Compound & Symmetry & Case & Theory & Remark & Result & lab value \\
\hline
C$_2$N$_2$Te & Cmce & 1.5 GPa & HSE06+D3 & - & volume 20.2 Å³ per atom & - \\
NbCoNiAl & F$\bar{4}$3m & (001) biaxial strain, ε = -1.5% & HSE & - & computed band gap 0.00 eV & - \\
Ru2Ge3 & R-3c & +0.5% biaxial strain in the (10-10) plane & HSE & - & computed lowest direct bandgap 1.091 eV; E$_{strained}$ − E$_{unstrained}$ 0.731 meV per atom; ⟨σ$_∥$⟩ (tension positive) 1.405 GPa & unstrained Ru2Ge3 (tetragonal high-temperature phase, P-4c2): band gap 0.34 eV (high-temperature phase, gap derived from resistivity, resistivity vs temperature) \\
V$_2$CrFe & Fm$\bar{3}$m & strained +1.5% in shear between [110] and [001] & GGA-PBEsol & - & DOS within ~0.2 eV of E$_F$ 0.501 states/eV per atom; mean Fermi velocity ⟨v$_F$⟩ 2.766 10⁵ m/s; E$_{strained}$ − E$_{unstrained}$ 0.654 meV per atom; τ 1.213 GPa & - \\
3R-gallium monoselenide & - & uniaxial [11$\bar{2}$0] strain of +1.5% & HSE06+D3 & - & c lattice constant 24.39 angstrom; crystal density 4.905 g/cc; mean nearest-neighbor separation 2.453 angstrom; shortest Se–neighbor distance in the first coordination shell 2.456 angstrom; distance from selenium to the furthest atom in its first coordination sphere 2.468 angstrom & unstrained GaSe (hexagonal, c = 23.86 polytype, R3m): a = 3.74, c = 23.86 Å; unstrained GaSe (hexagonal, layered): density 5.03 g/cm³ \\
Ga$_2$BiSbO$_8$ & Immm & - & GGA-PBEsol & - & shear modulus (VRH average) 82.21 GPa; Young's modulus E in the Hill approximation 214.3 GPa; Poisson's ratio (Hill) 0.303; polycrystalline longitudinal sound velocity 6.323 km s⁻¹; shear sound speed (polycrystalline) 3.360 km s⁻¹; θ$_D$ from the mean sound velocity 497.1 K & - \\
Cu$_2$SiSe$_3$ & Cc & (010) biaxial strain, ε = +2.25% & r²SCAN & - & E$_{strained}$ − E$_{unstrained}$ 7.983 meV per atom; ⟨σ$_∥$⟩ (tension positive) 2.783 GPa & - \\
Cs$_2$WI$_6$ & Fm$\bar{3}$m & - & PET-OMat-S (machine-learned potential) & - & volume 46.2 Å³ per atom & - \\
Ga$_2$Al$_3$BAs$_6$ & Cm & (010) biaxial strain, ε = +2.4% & PET-OMAD-S (machine-learned potential) & - & volume 21.9 Å³ per atom & - \\
MoCo5 & Cmmm & - & r²SCAN & - & net magnetization 1.13 Bohr magnetons per atom & - \\
Ba$_5$Ga & P4/mmm & - & PET-OMat-S (machine-learned potential) & without LO-TO splitting & highest Γ-point phonon frequency 93 cm⁻¹ & - \\
BaRuN$_3$ & Cmcm & cell parameters taken from CaRuN$_3$ & r²SCAN & - & DOS within ~0.2 eV of E$_F$ 0.326 states/eV per atom & - \\